Simulation summary

When B on Si's site next to Sc on Si's site in 4H-SiC in P63mc (4H polytype, charge -1, spin 1/2, on the hexagonal site of Si and the quasi-cubic site of Si, about Cs symmetry, nucleus: B with 4 C at 1.69 to 1.82 Å, part of the defect, 1.69 Å from the atom with the most spin) is calculated with DD-PBE0 on HSE06 geometries, the isotropic hyperfine parameter a for ¹¹B is -20.1 MHz, the ¹¹B anisotropic hyperfine constant b (A∥ = a + 2b) is 1.49 MHz, the CQ(¹¹B) is -0.43 MHz and the local spin population from Voronoi analysis is -0.004 electrons. When a Mg(B)-H(i) pair in h-BN (at the measured lattice, charge +1, spin 1/2, about C1 symmetry, nucleus: B with 3 N at 1.44 Å, 1.44 Å from the atom with the most spin) is calculated with PBEsol on HSE06 geometries, the isotropic hyperfine parameter a for ¹¹B is -11.0 MHz, the ¹¹B anisotropic hyperfine constant b (A∥ = a + 2b) is 2.37 MHz, the CQ(¹¹B) is 3.48 MHz and the local spin population from Voronoi analysis is 0.003 electrons. When an Al(Ga)-B(Ga) pair in wurtzite GaN in P6_3mc, #186 (charge +1, spin 1/2, about Cs symmetry, nucleus: B with 3 N at 1.53 Å, part of the defect, 2.77 Å from the atom with the most spin) is calculated with r2SCAN on HSE06 geometries (remark: in a test radical the isotropic part was over 25% off the all-electron value), the isotropic hyperfine parameter a for ¹¹B is -0.10 MHz and the ¹¹B anisotropic hyperfine constant b (A∥ = a + 2b) is 0.47 MHz. We ran PBEsol on HSE06 geometries on B on Si's site next to B on Si's site in HfSiO4 in I41/amd (charge -1, spin 1/2, about C1 symmetry, nucleus: B with 4 O at 1.50 to 1.51 Å, part of the defect, 3.53 Å from the atom with the most spin) (remark: this charge is never the stable one) and found that its isotropic hyperfine parameter a for ¹¹B is -2.07 MHz, its ¹¹B anisotropic hyperfine constant b (A∥ = a + 2b) is 0.39 MHz, its CQ(¹¹B) is -0.16 MHz and its local spin population from Voronoi analysis is -0.001 electrons. When a B(Mg)-V(O) pair in B1 MgO (charge 0, spin 1/2, about Cs symmetry, nucleus: B with 2 O at 1.50 Å and 3 Mg at 2.48 to 2.51 Å, part of the defect and with the most spin) is calculated with DD-PBE0 on HSE06 geometries, the isotropic hyperfine parameter a for ¹¹B is 607 MHz, the ¹¹B anisotropic hyperfine constant b (A∥ = a + 2b) is 31.2 MHz, the CQ(¹¹B) is -1.73 MHz and the local spin population from Voronoi analysis is 0.501 electrons.